Calculated properties

[DFT-HSE06] PbGeS2 (space group R-3m): energy of formation = -0.32 eV/atom
[PET-OMat-S (machine-learned potential)] MnFePt2Ni4 (space group C222): energy of formation = -0.19 eV/atom
[DFT-HSE06] NbNi6Al (space group P-6m2) (remark: doubtful: it includes the strain energy of another functional's geometry): energy of formation = -0.28 eV/atom
[SOGGA] Li3AgTe (space group P63/m): energy of formation = -0.40 eV/atom
[DFT-r2SCAN] FeIrSi2 (space group P4/mmm): energy of formation = -0.22 eV/atom
[r2SCAN+rVV10] Ag2CdSnSTe3 (space group Cm): energy of formation = -0.28 eV/atom
[DFT-r2SCAN] ordered Rb0.5Na0.5ZnP (space group P4mm): energy of formation = -0.49 eV/atom
[DFT-r2SCAN] AuInTe2 (space group P-4m2): energy of formation = -0.29 eV/atom
[DFT-HSE06] RbNaTiO3 (space group Cmcm): energy of formation = -2.52 eV/atom
[rev-vdW-DF2] Sc2Cu3Zn (space group P-3m1) (remark: doubtful: it includes the strain energy of another functional's geometry): energy of formation = -0.28 eV/atom
[DFT-HSE06] CaPdRuSiGe (space group C222_1): energy of formation = -0.80 eV/atom
[DFT-HSE06] ordered Rh5Zn0.5Cd0.5 (space group I4/mmm): energy of formation = -0.05 eV/atom
[optB88-vdW] Hf3Al4B2 (space group R32): energy of formation = -0.31 eV/atom
[DFT-PBEsol] ordered Mg0.25Cd0.25Zn0.5O (space group P3m1): energy of formation = -1.62 eV/atom
[DFT (LDA)] LiAgMoO4 (space group I-4): energy of formation = -1.86 eV/atom
[RPA@r2SCAN] Ga2Al2N3P (space group Cm): energy of formation = -0.72 eV/atom